Computed values

trigonal Hf6PtSe2 (#157), I substituting for Se, 1 in 12 by DFT (r2SCAN) -> density of states within about 0.4 eV of the Fermi energy 0.541 states/eV per atom
tetragonal Cr2B (#140), S substituting for B, 1 in 8 by optB88-vdW -> density of states within about 0.4 eV of the Fermi energy 0.881 states/eV per atom
orthorhombic Co2InSn2Pb (#65) by DFT (LDA) -> density of states within about 0.4 eV of the Fermi energy 0.786 states/eV per atom
rhombohedral Ni2AuSn4 (#166) by MS1 -> density of states within about 0.4 eV of the Fermi energy 0.350 states/eV per atom
tetragonal TiPtNiZn (#119) by r2SCAN+SOC (remark: doubtful: the average over energy may be far from the value at the Fermi level itself, and can even change the other way) -> density of states within about 0.4 eV of the Fermi energy 0.570 states/eV per atom
Ba2GaTe4 (P21/m) by DFT (r2SCAN) (remark: doubtful: the k-mesh, or the interpolation on it, may be too coarse) -> density of states within about 0.4 eV of the Fermi energy 0.031 states/eV per atom
monoclinic Ta3W3Mo (#8) by vdW-DF-cx -> density of states within about 0.4 eV of the Fermi energy 0.639 states/eV per atom
CaNiSi2 (Cmcm) by DFT (LDA) -> density of states within about 0.4 eV of the Fermi energy 0.333 states/eV per atom
Heusler FeCo2Ge (#225), Cr substituting for Fe, 1 in 8 by r2SCAN+rVV10 -> density of states within about 0.4 eV of the Fermi energy 0.209 states/eV per atom, spin polarization around the Fermi energy 65.92 %, net spin magnetisation per cell 46 μ_B, largest on-site spin moment 3.110 μ_B
rhombohedral Mg2Sc2Ag3 (#166), Hf substituting for Sc, 1 in 8 by DFT (r2SCAN) -> density of states within about 0.4 eV of the Fermi energy 0.567 states/eV per atom
tetragonal Zr2Nb2CN (#99), Hf substituting for Zr (next to 1 N), 5.56% Hf by MS-B86bl -> density of states within about 0.4 eV of the Fermi energy 0.658 states/eV per atom
In3Se4, Pb substituting for In (6-fold site) in a sheet, 1 in 12 by DFT-PBEsol -> density of states within about 0.4 eV of the Fermi energy 0.185 states/eV per atom
tetragonal Nb3Si2 (#127), Sc substituting for Nb (6-fold site), 1 in 18 by DFT (r2SCAN) -> density of states within about 0.4 eV of the Fermi energy 0.504 states/eV per atom
Nb2PtNi (P4/mmm) by DFT-PBEsol -> density of states within about 0.4 eV of the Fermi energy 0.728 states/eV per atom
tetragonal NbIr (#123), Y substituting for Ir, 1 in 16 by DFT-PBEsol -> density of states within about 0.4 eV of the Fermi energy 0.760 states/eV per atom
tetragonal ordered BaMg2In0.5Ga1.5 (#115), Ge substituting for In, 1 in 4 by hybrid DFT (HSE06) -> density of states within about 0.4 eV of the Fermi energy 0.520 states/eV per atom
tetragonal ZrCuGe2 (#129), Pd substituting for Cu, 1 in 8 by hybrid DFT (HSE06) -> density of states within about 0.4 eV of the Fermi energy 0.347 states/eV per atom
orthorhombic Zr5Ga2Sb (#69) by hybrid DFT (HSE06) -> density of states within about 0.4 eV of the Fermi energy 0.842 states/eV per atom
orthorhombic YGa3As2N2 (#25) by DFT-PBEsol -> density of states within about 0.4 eV of the Fermi energy 0.122 states/eV per atom, enthalpy of mixing ΔH_mix from the Pmm2 end members YGa3N4 and YGa3As4 91.89 meV atom⁻¹
tetragonal InBi (#129), Re substituting for In, 12.5% Re by hybrid DFT (HSE06) -> density of states within about 0.4 eV of the Fermi energy 0.557 states/eV per atom
monoclinic TiSb3P (#6) by DFT-PBEsol -> density of states within about 0.4 eV of the Fermi energy 0.627 states/eV per atom, largest normal-mode wavenumber at the simulation cell's Brillouin-zone center 335.8 cm⁻¹
trigonal Zr6VSb2 (#157), Pb substituting for Sb, 1 in 6 by r2SCAN+rVV10 -> density of states within about 0.4 eV of the Fermi energy 0.812 states/eV per atom
tetragonal Rh4Zn3Sb (#139), neutral Zn-on-Sb antisite, 32-atom cell by r2SCAN+SOC -> density of states within about 0.4 eV of the Fermi energy 0.305 states/eV per atom
trigonal RuCo7Ni4 (#156), Ag substituting for Ni (site 4 of 4), 8.33% Ag by DFT (r2SCAN) -> density of states within about 0.4 eV of the Fermi energy 0.877 states/eV per atom, spin polarization around the Fermi energy -55.77 %, net spin magnetisation per cell 46.27 μ_B, largest on-site spin moment 2.065 μ_B